DFT results

LiBiO₃ [R3̄c] was studied in HSE06@PBE, where its theoretical electronic band gap equals 1.70 eV. In experiments on LiBiO3 (Pccn), the optical gap is 1.8 eV (diffuse reflectance).
A 2D sheet of WTe₂ (+0.8% biaxial strain in its plane) was studied in DFT (PBEsol), where its theoretical electronic band gap equals 0.00 eV.
Within PBE+D3(BJ), alpha-Ge₃N₄ (-1.5% biaxial strain in the (11-20) plane) is found to have a theoretical electronic band gap of 2.43 eV.
CrI₂ [P2₁] was studied in hybrid DFT (HSE06), where its theoretical electronic band gap equals 2.04 eV.
VNCl [Cmmm] (at 2 GPa) was studied in DFT (PBE), where its theoretical electronic band gap equals 0.00 eV.
Within SCAN, CdHfO3 [R3c] is found to have a theoretical electronic band gap of 2.99 eV.
In2PSb [R3m] (+3% shear strain between [1-100] and [11-20]) was studied in DFT (r2SCAN) (remark: doubtful: so small a gap may close between the k-points), where its theoretical electronic band gap equals 0.03 eV.
Ta₅V₅N₁₂ [P321] was studied in DFT (PBEsol), where its theoretical electronic band gap equals 0.00 eV.
MgCdCr₄Se₈ [F4̄3m] (spins ferromagnetic) was studied in rSCAN, where its theoretical electronic band gap equals 0.94 eV.
Ga3AlN4 [Cm] (+1.5% uniaxial strain along [001]) was studied in HSE06@PBE, where its theoretical electronic band gap equals 3.64 eV. In experiments on Al0.25Ga0.75N (alloy), the optical gap is 4.2 eV (film, nanostructure, 10 K, approximate absorption edge, waveguide layer in GaN quantum dot heterostructure, photoluminescence excitation).
ordered Si₀.₂₅Ge₀.₇₅ [P4̄m2] (+1.2% biaxial strain in the (001) plane) was studied in hybrid DFT (HSE06), where its theoretical electronic band gap equals 0.78 eV.
ordered Sn₀.₅Si₀.₅O₂ [Pmn2₁] (+0.5% biaxial strain in the (001) plane) was studied in HSE06@PBE, where its theoretical electronic band gap equals 3.47 eV.
Within PBE0@PBE, KCaSnNbO6 [F-43m] is found to have a theoretical electronic band gap of 6.24 eV.
Within DFT (PBEsol), CdCoO₃ [P4/mmm] (at 6 GPa) is found to have a theoretical electronic band gap of 0.00 eV.
Within vdW-DF-cx, a 2D sheet of Fe₂BiCl is found to have a theoretical electronic band gap of 0.00 eV.
InGa₅N₆ [Cm] (+1.5% biaxial strain in the (001) plane) was studied in DFT-LDA, where its theoretical electronic band gap equals 1.20 eV.
NaLiTaNbO6 [R3] (+3.6% biaxial strain in the (0001) plane, other dimensions held) was studied in HSE06@PBE, where its theoretical electronic band gap equals 4.89 eV.
Hf₂Zr₂NbC₃N₂ [Imm2] (-3% biaxial strain in the (100) plane) was studied in DFT (r2SCAN), where its theoretical electronic band gap equals 0.00 eV.
A 2D sheet of Sb₂Se₂Te (+1.5% biaxial strain in its plane) was studied in HSE06@PBE, where its theoretical electronic band gap equals 1.12 eV.
Within DFT (PBE), LiNbO3-type MgTiO₃ is found to have a theoretical electronic band gap of 3.41 eV. When MgTiO3 (R-3) is measured, the band gap is 3.7 eV (298 K).
MnFe2Al [R-3m] was studied in DFT-LDA (remark: doubtful: the gap is so narrow that the bands may be crossed or inverted), where its theoretical electronic band gap equals 0.04 eV.
Within DFT (PBE), TaMo [Cmmm] (+2.25% biaxial strain in the (100) plane) is found to have a theoretical electronic band gap of 0.00 eV.
Within rev-vdW-DF2, AlSb2PTe5 [P3m1] is found to have a theoretical electronic band gap of 0.00 eV.
Within DFT (PBE), In₂NAs [R3m] (+1% biaxial strain in the (11-20) plane, other dimensions held) is found to have a theoretical electronic band gap of 0.00 eV.